vdW-DF gives GeSi2N4 [P21/m] (+1% biaxial strain in the (001) plane) a hole effective mass mh* harmonically averaged over directions of 1.101 m_e.
mBJ predicts that SnGe3Si2N8 [Pm] (remark: doubtful) has a hole effective mass mh* harmonically averaged over directions of 2.101 m_e.
GGA-PBE gives HfSnS4 [Pc] a hole effective mass mh* harmonically averaged over directions of 0.588 m_e.
PBE+U predicts that BaCaTi2O6 [Amm2] has a hole effective mass mh* harmonically averaged over directions of 1.248 m_e.
GGA-PBEsol gives K2PbSnF6 [P4/mmm] a hole effective mass mh* harmonically averaged over directions of 0.262 m_e.
GGA-PBE predicts that MgZnO2 [P3m1] (+3% biaxial strain in the (0001) plane, other dimensions held) has a hole effective mass mh* harmonically averaged over directions of 0.882 m_e, a strain energy of 18.51 meV/atom and a mean in-plane stress σ∥ (positive = tensile) of 7.632 GPa.
mBJ predicts that H2CdSiO4 [Pm] has a hole effective mass mh* harmonically averaged over directions of 1.553 m_e.
DFT-LDA gives silver aluminate (AgAlO2) [#160] (at 4.5 GPa) a hole effective mass mh* harmonically averaged over directions of 1.107 m_e.
r2SCAN meta-GGA gives Li2N2S3O3 [#5] (remark: doubtful) a hole effective mass mh* harmonically averaged over directions of 1.862 m_e.
GGA-PBEsol predicts that lanthanum lutetium oxide (LaLuO3) [#62] has a hole effective mass mh* harmonically averaged over directions of 1.033 m_e.
r2SCAN+D3(BJ) gives ordered Ga0.5Al0.5P [#115] (-2.4% biaxial strain in the (100) plane) a hole effective mass mh* harmonically averaged over directions of 0.304 m_e.
PBE+D3(BJ) gives ordered W0.5Mo0.5SSe [#164] a hole effective mass mh* harmonically averaged over directions of 1.032 m_e.
GGA-PBEsol gives NaAsNCl [#160] a hole effective mass mh* harmonically averaged over directions of 0.669 m_e.
PW91 gives CdZn5S3Se3 [#8] (+3% biaxial strain in the (100) plane, other dimensions held) a hole effective mass mh* harmonically averaged over directions of 0.363 m_e.
GGA-PBE predicts that ScLuAl2O6 [P-3m1] has a hole effective mass mh* harmonically averaged over directions of 1.136 m_e.
rSCAN predicts that ordered Mg0.75Zn0.25O [#44] (+2% uniaxial strain along [100], other dimensions held) has a hole effective mass mh* harmonically averaged over directions of 1.972 m_e.
WC predicts that half-Heusler TaFeSb has a hole effective mass mh* harmonically averaged over directions of 0.922 m_e, a polycrystalline shear modulus in the Voigt-Reuss-Hill approximation of 95.42 GPa, an isotropic Young's modulus in the Voigt–Reuss–Hill (VRH) scheme of 245.1 GPa, a C11 of 354.4 GPa and a C12 of 107.1 GPa.
PW91 predicts that PbCdS2 [R3m] (at 2 GPa) has a hole effective mass mh* harmonically averaged over directions of 0.880 m_e.
DFT-LDA predicts that c-hafnium(IV) nitride has a hole effective mass mh* harmonically averaged over directions of 0.655 m_e.
GGA-PBEsol gives ordered Hf0.5Ti0.5O2 [#30] (+2.4% biaxial strain in the (001) plane, other dimensions held) a hole effective mass mh* harmonically averaged over directions of 1.411 m_e, a strain energy of 19.22 meV/atom and a mean in-plane stress σ∥ (positive = tensile) of 10.95 GPa.
GGA-PBEsol predicts that strontium metaniobate (SrNb2O6) [#123] (+2.25% biaxial strain in the (001) plane) (remark: doubtful) has a hole effective mass mh* harmonically averaged over directions of 1.492 m_e.
GGA-PBEsol gives Pb3Si3N8 [#146] (remark: doubtful: the gap is so narrow that the bands may be inverted) a hole effective mass mh* harmonically averaged over directions of 1.305 m_e.
r2SCAN meta-GGA predicts that Ca2SO [#123] has a hole effective mass mh* harmonically averaged over directions of 0.798 m_e.
GGA-PBE gives the strontium titanium tin oxide Sr2TiSnO6 [#123] (on the lattice of Ba2TiSnO6) (remark: doubtful) a hole effective mass mh* harmonically averaged over directions of 1.208 m_e.